DFT results

| compound | case | functional | remark | sublimation energy at 0 K without ZPE [kJ/mol] | molar enthalpy of sublimation at T = 298 K [kJ/mol] | ΔE<sub>disp</sub> (D4 part of the static sublimation energy) [kJ/mol] |
|---|---|---|---|---|---|---|
| solid Fe(C10H14O2)(CO)3 (C10H14O2 has SMILES CC(=O)OC1=CC(C)(C)CC=C1) | molecular crystal, space group P-1, 2 formula units per primitive cell | r2SCAN-D4//rev-vdW-DF2 | the same calculation in rev-vdW-DF2 missed its lab check on differences between like compounds | 99.1 | 93.7 | 60.5 |